wurtzite lithium bromide (P6₃mc, no. 186) was studied in r²SCAN, for one domain at 0 K, where its size of the longitudinal piezoelectric coefficient d along c equals 16.3 pC/N. YTa₃N₆ (Cmcm, no. 63) was studied in r²SCAN, where its net magnetic moment equals 0.0 μB/atom. Within r²SCAN+rVV10, Be4As2S (P3m1) is found to have a volume of 15 Å³/atom. PtSbPS₄ (C2/m, no. 12) was studied in r²SCAN+rVV10, where its density equals 4.89 g/cm³ and its cohesive energy equals 3.78 eV/atom. Within r²SCAN+rVV10, MgAu₂S₂ (I4/mmm, no. 139) is found to have a density of 7.88 g/cm³, an energy above competing phases of 274 meV/atom, a cohesive energy of 3.56 eV/atom and a states at Fermi level of 0.09 per eV per atom. Within r²SCAN, CaSc5Mn3 (P1) is found to have a formation energy of 0.1 eV/atom. Cu2IrO4 (P-1) was studied in r²SCAN, where its volume equals 10 Å³/atom. Ni3ScF15 (P63/mcm) was studied in r²SCAN, where its formation energy equals -2.1 eV/atom. Tb₂Er₂Fe₂NiCuC₄ (P4̄m2, no. 115) was studied in r²SCAN, where its volume equals 15 Å³/atom. Rb₂NiSe₃ (C2/m, no. 12) was studied in r²SCAN, where its computed least direct gap equals 0.35 eV. Within r²SCAN, the (010) LaMoN₃ surface (Cm, no. 8) is found to have a surface energy of 1.4 J/m2. Within r²SCAN, AuRuO2 (R-3m) is found to have a density of 11.03 g/cm³, an energy above competing phases of 288 meV/atom, a cohesive energy of 4.46 eV/atom and a states at Fermi level of 0.43 per eV per atom. Within r²SCAN, Li₂SrCr₂Se₅ (P6₃/mmc, no. 194) is found to have a formation energy of -1.2 eV/atom. TiRuTeO₇ (C2, no. 5) was studied in r²SCAN+rVV10, where its net magnetic moment equals 0.0 μB/atom. Within r²SCAN+rVV10, Sc₂SnO₄ (P2₁/c, no. 14) is found to have a net magnetic moment of 0.0 μB/atom. Within r²SCAN+U, AlGeTaO₆ (P4₂nm, no. 102) is found to have a net magnetic moment of 0.0 μB/atom. Sr₃CaFe₂Re₂O₁₁ (P4/mmm, no. 123) was studied in r²SCAN+U, where its volume equals 12 Å³/atom. Al(PF₆)₃ (R32, no. 155) was studied in r²SCAN+rVV10, where its density equals 2.97 g/cm³, its energy above competing phases equals 78 meV/atom and its cohesive energy equals 4.32 eV/atom. WCu (P-1) was studied in r²SCAN, where its formation energy equals 0.1 eV/atom. Within r²SCAN+rVV10, the (001) surface of TaOI2Br (C2/m) is found to have an ionization energy of 6.0 eV. Within r²SCAN+rVV10, the (113) surface of KNaMn4As2Te2 (Amm2) is found to have a surface energy of 0.6 J/m2. The (311) surface of spinel ZnCr2S4 (Fd-3m) was studied in r²SCAN, where its surface energy equals 1.0 J/m2. Within HSE, K₃LiGe₄ (Pnma, no. 62) is found to have a volume of 31 Å³/atom. Within r²SCAN+DMFT at 600 K, Nb2VN3 (P63/mmc) (double counting: following, bands: r2scan, kelvin: 600) is found to have a magnetic ions' share of the states at the poorer edge of the gap by DMFT, taken as 0 if there is no gap or a wide band sets it of 0.00 %. Within r²SCAN+rVV10, NiAuTe (I4/mmm, no. 139) is found to have a volume of 19 Å³/atom. Within r²SCAN, TiTa₃N₄ (Pm3̄m, no. 221) is found to have a shear modulus of 153 GPa and a Young's modulus of 399 GPa. Within r²SCAN, NaBa₃Co₄N₄ (Pma2, no. 28) is found to have a density of 5.12 g/cm³, an energy above competing phases of 47 meV/atom and a cohesive energy of 4.17 eV/atom. the (0001) Sc₃HfH₈ surface (R3̄m, no. 166) was studied in r²SCAN, where its surface energy equals 1.0 J/m2. Within r²SCAN, the (001) surface of CrFe2P3 (P21/c) is found to have a surface energy of 1.7 J/m2. Within PBEsol+DMFT at 600 K with a fixed double counting, paramagnetic, TaNb₄Fe₄Si₄ (I4/m, no. 87) (double counting: fixed, bands: pbesol, kelvin: 600) is found to have a paramagnet's gap by DMFT of 0.0 eV, a mass enhancement by DMFT of 2.04, an electronic heat capacity coefficient γ by DMFT, per formula unit of 54.1 mJ/(mol K²), a paramagnet's largest lasting local moment along one axis by DMFT of 0.95 μB and a largest instantaneous local moment along one axis by DMFT of 2.00 μB. Within r²SCAN+rVV10, Cu₃In₂Sb₄ (Pbca, no. 61) is found to have a density of 7.58 g/cm³, an energy above competing phases of 163 meV/atom, a cohesive energy of 3.13 eV/atom and a states at Fermi level of 0.42 per eV per atom. Hf₂TaC₂N (P4/nmm, no. 129) was studied in r²SCAN, where its volume equals 12 Å³/atom.